Calculated properties

crystal; symmetry; case; method; remark; result
Sc2Cu2Bi; P4/mbm; (101) surface, 6.7 Å film; DFT (r2SCAN); -; surface energy 1.23 J/m2
Ga3Al3B2P8; R3m; Se substituting for P (site 1 of 8), 1 in 24; DFT (r2SCAN); -; "unit cell dimension a 3.732 angstrom; unit-cell edge length c 73.11 angstrom; ⟨dNN⟩ at the dopant site 2.039 angstrom; lattice volume change on a per-atom basis 0.998 %"
Al2PAs; C2/m; neutral P vacancy (V_P), 32-atom supercell, referenced to the pure elements; PET-OMAD-S (machine-learned potential); -; formation energy E_f 1.92 eV
Fe3CoSi4; R3; neutral antisite Si on the Co sublattice (Si_Co), 32-atom supercell, referenced to the pure elements; AM05; doubtful: it includes the strain energy of another functional's geometry; formation energy E_f 1.68 eV
Cs2IrF6; Fm-3m; neutral Cs vacancy (V_Cs), 36-atom supercell, referenced to the pure elements; SevenNet-l3i5 (machine-learned potential); -; formation energy E_f 4.21 eV
PdNi3; R-3m; -; PET-OMat-S (machine-learned potential); without LO-TO splitting; highest-frequency Γ mode without LO–TO splitting 284 cm⁻¹
(100) MnCu4S5 surface; I-4; 16.2 Å thick film; vdW-DF2; -; net magnetic moment μ 0.11 μB per atom
Cs2Li2TiO4; P-1; substitutional N impurity at the O site (N_O) (site 2 of 4), 1 in every 16 substituted; DFT (r2SCAN); -; "unit cell dimension a 5.800 angstrom; lattice constant b 5.916 angstrom; unit-cell edge length c 9.410 angstrom; ⟨dNN⟩ at the dopant site 1.917 angstrom; lattice volume change on a per-atom basis 0.767 %"